{"compound": "gaseous ICl", "system": "name: iodine monochloride", "method": "ωB97X-D3(BJ)", "zero-point energy [eV]": 0.026, "harmonic wavenumber [cm-1]": 415}
{"compound": "gaseous CoCl2(OH2)⁻", "system": "triplet, in loosely held pieces, anion of: aquadichlorocobalt", "method": "ωB97X-D3(BJ)", "zero-point energy [eV]": 0.707, "highest harmonic wavenumber [cm-1]": 3840}
{"compound": "gaseous WO2(NMe2)2⁻", "system": "doublet, anion of: bis(dimethylamido)dioxotungsten", "method": "ωB97X-D3(BJ)", "zero-point energy [eV]": 4.591}
{"compound": "gaseous GeMe3(CH2Ph)", "system": "name: (benzyl)trimethylgermane", "method": "ωB97X-D3(BJ)", "zero-point energy [eV]": 6.267}
{"compound": "gaseous HfF(NH2)", "system": "name: amidofluorohafnium", "method": "ωB97X-D3(BJ)", "zero-point energy [eV]": 0.696, "lowest harmonic wavenumber [cm-1]": 101, "highest harmonic wavenumber [cm-1]": 3655}
{"compound": "gaseous MoCp(NH2)2⁺", "system": "triplet, cation of: diamido(cyclopentadienyl)molybdenum", "method": "ωB97X-D3(BJ)", "remark": "a ground state's spin is unsure", "zero-point energy [eV]": 3.785}
{"compound": "gaseous RhF2(NH2)", "system": "name: amidodifluororhodium", "method": "ωB97X-D3(BJ)", "remark": "a ground state's spin is unsure", "zero-point energy [eV]": 0.790, "lowest harmonic wavenumber [cm-1]": 120, "highest harmonic wavenumber [cm-1]": 3678}
{"compound": "gaseous Hf(SH)⁺", "system": "singlet, cation of: (sulfanyl)hafnium", "method": "ωB97X-D3(BJ)", "zero-point energy [eV]": 0.212}
{"compound": "gaseous RuCl2Br2⁻", "system": "quartet, anion of: dibromodichlororuthenium", "method": "ωB97X-D3(BJ)", "zero-point energy [eV]": 0.104, "highest harmonic wavenumber [cm-1]": 359}
{"compound": "gaseous NbBr⁺", "system": "quartet, cation of: niobium monobromide", "method": "ωB97X-D3(BJ)", "zero-point energy [eV]": 0.021, "harmonic wavenumber [cm-1]": 342}
{"compound": "gaseous BiI2", "system": "name: bismuth diiodide", "method": "ωB97X-D3(BJ)", "zero-point energy [eV]": 0.028}
{"compound": "gaseous Ti(OtBu)2", "system": "name: bis(tert-butoxo)titanium", "method": "ωB97X-D3(BJ)", "zero-point energy [eV]": 6.865}
{"compound": "gaseous POCl3⁺", "system": "doublet, cation of: phosphoryl chloride", "method": "ωB97X-D3(BJ)", "zero-point energy [eV]": 0.249, "lowest harmonic wavenumber [cm-1]": 146, "highest harmonic wavenumber [cm-1]": 958}
{"compound": "gaseous MoBr2", "system": "name: molybdenum dibromide", "method": "ωB97X-D3(BJ)", "zero-point energy [eV]": 0.039}
{"compound": "gaseous SiH3O⁻", "system": "singlet, anion of: siloxy radical", "method": "ωB97X-D3(BJ)", "zero-point energy [eV]": 0.710, "lowest harmonic wavenumber [cm-1]": 732, "highest harmonic wavenumber [cm-1]": 2036}
{"compound": "gaseous H3PO4⁻", "system": "doublet, anion of: phosphoric acid", "method": "ωB97X-D3(BJ)", "remark": "the ion is at best metastable", "zero-point energy [eV]": 1.307, "lowest harmonic wavenumber [cm-1]": 317, "highest harmonic wavenumber [cm-1]": 3575}
{"compound": "gaseous GeCl2(OH2)", "system": "name: aquadichlorogermanium", "method": "ωB97X-D3(BJ)", "zero-point energy [eV]": 0.744, "lowest harmonic wavenumber [cm-1]": 133, "highest harmonic wavenumber [cm-1]": 3841}
{"compound": "gaseous CHF2OCH3⁺", "system": "doublet, cation of: difluoromethyl methyl ether", "method": "ωB97X-D3(BJ)", "zero-point energy [eV]": 1.682}
{"compound": "gaseous SiMe2(NHMe)", "system": "name: dimethyl(methylamido)silicon", "method": "ωB97X-D3(BJ)", "zero-point energy [eV]": 3.499}
{"compound": "gaseous ZnCl(hmds)⁺", "system": "doublet, cation of: (bis(trimethylsilyl)amido)chlorozinc", "method": "ωB97X-D3(BJ)", "zero-point energy [eV]": 6.276}
{"compound": "gaseous SiH2ClBr⁺", "system": "doublet, cation of: bromochlorosilane", "method": "ωB97X-D3(BJ)", "zero-point energy [eV]": 0.536, "lowest harmonic wavenumber [cm-1]": 160, "highest harmonic wavenumber [cm-1]": 2393}
{"compound": "gaseous CrOBr3⁺", "system": "singlet, cation of: tribromooxochromium", "method": "ωB97X-D3(BJ)", "remark": "a ground state's spin is unsure", "zero-point energy [eV]": 0.209, "lowest harmonic wavenumber [cm-1]": 103, "highest harmonic wavenumber [cm-1]": 1229}
{"compound": "gaseous Ta(NMe2)3", "system": "name: tris(dimethylamido)tantalum", "method": "ωB97X-D3(BJ)", "zero-point energy [eV]": 6.708}
{"compound": "gaseous RuO2H2", "system": "name: dihydridodioxoruthenium", "method": "ωB97X-D3(BJ)", "zero-point energy [eV]": 0.591, "lowest harmonic wavenumber [cm-1]": 286, "highest harmonic wavenumber [cm-1]": 2257}
{"compound": "gaseous Ti(allyl)Cl3", "system": "name: (allyl)trichlorotitanium", "method": "ωB97X-D3(BJ)", "zero-point energy [eV]": 2.048}
{"compound": "gaseous RhF(CO)2", "system": "name: dicarbonylfluororhodium", "method": "ωB97X-D3(BJ)", "zero-point energy [eV]": 0.516, "lowest harmonic wavenumber [cm-1]": 99, "highest harmonic wavenumber [cm-1]": 2208}
{"compound": "gaseous Hf(OMe)3⁻", "system": "singlet, anion of: trimethoxohafnium", "method": "ωB97X-D3(BJ)", "zero-point energy [eV]": 3.315}
{"compound": "gaseous CF3SH⁻", "system": "doublet, in loosely held pieces, anion of: trifluoromethanethiol", "method": "ωB97X-D3(BJ)", "zero-point energy [eV]": 0.579, "lowest harmonic wavenumber [cm-1]": 22, "highest harmonic wavenumber [cm-1]": 3142}
{"compound": "gaseous Ge(OEt)4⁺", "system": "doublet, cation of: tetraethoxygermane", "method": "ωB97X-D3(BJ)", "zero-point energy [eV]": 7.650}
{"compound": "gaseous TaCl3(NEtMe)", "system": "name: trichloro(ethylmethylamido)tantalum", "method": "ωB97X-D3(BJ)", "zero-point energy [eV]": 3.129}
{"compound": "gaseous SiMeBr2⁺", "system": "singlet, cation of: dibromo(methyl)silicon", "method": "ωB97X-D3(BJ)", "zero-point energy [eV]": 1.080, "highest harmonic wavenumber [cm-1]": 3179}
{"compound": "gaseous CoCl2(NH2)⁻", "system": "quartet, anion of: amidodichlorocobalt", "method": "ωB97X-D3(BJ)", "zero-point energy [eV]": 0.701, "lowest harmonic wavenumber [cm-1]": 69, "highest harmonic wavenumber [cm-1]": 3661}